DFT results

[r²SCAN] hexagonal lanthanum sesquioxide, complex formed by hydrogen at an interstitial site and an yttrium-for-lanthanum substitution (H_i–Y_La), charge +1, C1 symmetry, atom: the defect's H, with 1 O, 1 Y and 2 La as neighbours: H···A distance (A = nearest acceptor faced by O–H, here O) = 1.91 Å, O···O separation in the O–H···O contact with the nearest acceptor that the bond faces = 2.87 Å, ∠O–H···O (nearest acceptor faced by O–H) = 165 degrees